Simulation summary

- bare Ge(100) in the p(2×2) buckled-dimer reconstruction, surface Ge atom (bonded to H and 3 Ge; 0.4 Å below the adsorbate-free surface's top heavy atom) beside the adsorbed product of the step NH3 → NH2* + H* (NH3 dissociates at a bond to H), 0.78 nm⁻² coverage: r2SCAN+rVV10 (remark: the product may have lower forms) internuclear distance of the germanium-hydrogen bond 1.54 Å, shortest Ge-Ge bond distance 2.46 Å, maximum Ge–Ge bond length 2.54 Å